Computed values

When a neutral Sb vacancy (10-fold site) in Au5Ag2In6Sb2 (P1) (30-atom cell, from the pure elements) is calculated with PET-OMat-S (machine-learned potential), the defect formation energy is 0.50 eV. We ran PBEsol on Al4Pt7Pd5 (Amm2) and found that its mean distance from Pd to its 12 nearest neighbours is 2.743 Å. We ran r2SCAN on a (110)-oriented Al5ZnCo4 surface (P4/mmm) (8.0 Å film) and found that its work function is 4.81 eV. We ran HSE06 on Pd7SnTe8 (Cm) (far pair) (remark: doubtful: it includes the strain energy of another functional's geometry) and found that its interaction energy of the pair (negative for attraction) is 0.064 eV.